Computed values

The (010) surface of K2CdSbH (P21/m) (9.6 Å film) was studied in r2SCAN meta-GGA, where its ionization potential equals 3.48 eV.
The (110) surface of PrCrO4 (I41/amd) (5.1 Å film) was studied in r2SCAN meta-GGA, where its ionization potential equals 5.00 eV.
the SnCdAsSb (010) surface (Cc, No. 9) (13.4-Å-thick slab) was studied in GGA-PBEsol, where its ionization potential equals 4.75 eV.
Within vdW-DF3-opt2, the Sr2Ca2SbBiO (100) surface (I4mm, No. 107) (9.5-Å-thick slab) is found to have an ionization potential of 2.99 eV.
The (11-20) surface of InAl4P3Sb2 (R3m) (6.2 Å film) was studied in WC, where its ionization potential equals 5.01 eV.
the ZrSSe (010) surface (Pnma, No. 62) (7.7-Å-thick slab) was studied in HSE06 hybrid DFT, where its ionization potential equals 6.07 eV.
the CdTe (100) surface (Pnma, No. 62) (14.1-Å-thick slab) was studied in r2SCAN meta-GGA, where its ionization potential equals 5.83 eV. Experimentally, CdTe (F-43m) has an ionisation energy of 5.7 eV.
Within HSE06 hybrid DFT, the Ni3Cs2S4 (110) surface (Fmmm, No. 69) (5.0-Å-thick slab) (remark: doubtful: the cells may differ in a second way, such as a distortion that only some of them made, so their differences needn't come from the stated change) is found to have an ionization potential of 3.35 eV.
Within r2SCAN+rVV10, the (110) surface of Tl4ZrTe4 (C2/m) (4.0 Å film) is found to have an ionization potential of 4.41 eV.
Within r2SCAN meta-GGA, the (100) surface of Al6P5Sb (C2) (11.8 Å film) is found to have an ionization potential of 5.51 eV.
the InCdTlBr6 (11-20) surface (P312, No. 149) (7.0-Å-thick slab) was studied in HISS, where its ionization potential equals 8.23 eV.
Within rev-vdW-DF2, a sheet of WSTe (P63mc) (1 layer) (remark: doubtful) is found to have an ionization potential of 4.57 eV.
the InAgSe2 (100) surface (Pna21, No. 33) (3.7-Å-thick slab) was studied in HISS, where its ionization potential equals 6.64 eV.
The (100) surface of NaCoF3 (Pnma) (5.6 Å film) was studied in HSEsol (remark: not the ground state), where its ionization potential equals 6.75 eV.
the AgLiC2 (11-20) surface (P-6m2, No. 187) (7.5-Å-thick slab) was studied in DFT-LDA, where its ionization potential equals 7.00 eV.
Within WC, the ZnHgMg2S4 (100) surface (I-42m, No. 121) (11.3-Å-thick slab) is found to have an ionization potential of 5.36 eV.
Within r2SCAN meta-GGA, the VTi2O6 (100) surface (Pnnm, No. 58) (7.0-Å-thick slab) is found to have an ionization potential of 5.73 eV.
The (001) surface of SrAgBi (P4/nmm) (22.5 Å film) was studied in TASK, where its ionization potential equals 1.81 eV.
Within HSE12, the RhAgCs2F6 (110) surface (Fm-3m, No. 225) (6.2-Å-thick slab) is found to have an ionization potential of 6.79 eV.
the pyrite-type GeN2 (001) surface (11.7-Å-thick slab) was studied in rev-vdW-DF2, where its ionization potential equals 5.35 eV.
the ordered MgS0.2Te0.8 (100) surface (I-4m2, No. 119) (6.7-Å-thick slab) was studied in r2SCAN meta-GGA (remark: doubtful: the cells may differ in a second way, such as a distortion that only some of them made, so their differences needn't come from the stated change), where its ionization potential equals 5.74 eV.
Within DFT-LDA, the GaNaO2 (110) surface (I-42d, No. 122) (5.5-Å-thick slab) is found to have an ionization potential of 5.75 eV.
Within HISS, the Pb4O2SBr2 (010) surface (C2/m, No. 12) (6.1-Å-thick slab) is found to have an ionization potential of 5.75 eV.
Within HSE03+SOC, the (001) surface of CsAuTe (Pmma) (14.5 Å film) is found to have an ionization potential of 3.66 eV.